r2SCAN run on H interstitial in amorphous In-Ga-Zn-O (In:Ga:Zn = 5:1:6), sample #6 (162 atoms), Fermi level at the CBM, relative to ½H₂ (remark: a learned potential made the glass; not checked against measurements; the trap may ionise in a larger cell; includes a lasting rearrangement of the glass) finished: defect formation energy at the lowest-energy site (q = -1, OH beside two trapped electrons) = 0.65 eV
rev-vdW-DF2 run on otherwise H-terminated Si(001)-2×1, band of the antisymmetric Si-H stretch of SiH3 bonded to Si (2 modes per cell) at the reacting site after the step Si2H6(g) → SiH3* + SiH3* (at the two atoms of one dimer (bare Si and bare Ge)), supercell cross-section 2.4 nm² (remark: the product may have lower forms) finished: ⟨d⟩ of the stretching bonds = 1.498 Å